With GGA-PBE, we obtain for ZrO$_{2}$ (zirconium oxide) (C2/m, No. 12) a mean distance from the Zr site to its first shell of neighbours of 2.105 Å. Calculations on ZrSiO4 (P2) with GGA-PBEsol yield a mean distance from the Zr site to its first shell of neighbours of 2.028 Å.